Computed values

SiF2 on the bare CoSi2(111) surface, terminated by a complete Si-Co-Si trilayer, coverage 0.91 per nm², intact | vdW-DF2 | shortest Si_ads–Co_surf bond distance: 2.22 angstrom